DFT-LDA predicts that ScNiAlO4 (Imma) (remark: not the ground state) has a computed ε(lowest unoccupied) − ε(highest occupied) of 0.475 eV.
SevenNet-0 (machine-learned potential) predicts that Ba4Li3AgCu4As8 (I-42m, No. 121) has an incompressibility of 60 GPa.
DFT (PBEsol) gives a neutral Hf-on-Zn antisite (site 2 of 2) in Hf4CuZn3 (P4/mmm) (32-atom cell) an electronic DOS in a window of about ±0.4 eV centered on the Fermi energy of 0.828 states/eV per atom.
GW (G0W0 from HSE06) gives a Pb_Sn center in Na2CoSnO4 (P2/m, No. 10) (site fraction 1/4) a computed largest Eg near the Fermi energy of 2.681 eV and a computed ε(lowest unoccupied) − ε(highest occupied) of 2.681 eV.
r²SCAN+SOC predicts that a (11-20)-oriented Zr2GaC surface (R3m, No. 160) (film thickness 4.9 Å) has an electronic DOS in a window of about ±0.2 eV centered on the Fermi energy of 0.710 states/eV per atom.
DFT (PBEsol) predicts that a Vac_Ge⁰ center (5-fold site) in Sr2MgIr4Ge3 (P-4m2, No. 115) (30-atom simulation cell) has an electronic DOS in a window of about ±0.4 eV centered on the Fermi energy of 0.421 states/eV per atom.
r2SCAN meta-GGA predicts that a (010)-oriented MgAuAg3 surface (Cmcm, No. 63) (film thickness 10.4 Å) has a specific surface energy of 1.1 J/m^2.
r²SCAN+rVV10 gives a neutral Y vacancy (next to 12 Fe, 3 Nb and 1 Y) in Y3NbFe8 (Cm) (36-atom cell) an electronic DOS in a window of about ±0.4 eV centered on the Fermi energy of 0.794 states/eV per atom, a spin polarization P close to the Fermi level of -52.18 %, a net spin magnetisation per cell of 43.71 μB and a maximum local spin moment of 2.655 μB.
DFT (PBEsol) gives the (001) surface of Pd2Ni (I4/mmm) (16.3 Å film) a magnetic moment of 0.5 μ_B/atom.
HSE06 hybrid DFT gives a Se_Ru center in FeSi-type RuSi (site fraction 1/16) (remark: doubtful: it includes the strain energy of another functional's geometry) a substitution energy of 5.0 eV.
PET-OMat-S (machine-learned potential) gives MgSc3Zn (Cmcm, No. 63) a lowest Γ-point phonon frequency excluding acoustic modes (imaginary reported as negative) of 88.30 cm⁻¹.
r2SCAN meta-GGA gives a Ta_Cr⁰ center in Ta3CrAl2C2 (P3m1, No. 156) (32-atom simulation cell) a mean radial shift ⟨Δr⟩ of the defect's first neighbours (negative if inward) of 0.053 angstrom and a largest atomic shift in the host crystal of 0.136 angstrom.